Simulation summary

At the PBE0-D3(BJ) level, the gas-phase reaction TiCpBr3 → TiCpBr2 + Br shows a Ti-Br distance to the leaving ligand in the reactant of 2.368 Å, a total Wiberg-Mayer bond order to the leaving ligand of 1.00, a relaxed force constant of the bond that breaks of 178 N/m, a Bader charge on the leaving ligand in the reactant of -0.54 e and an electronic dissociation energy to unrelaxed fragments of 338 kJ/mol.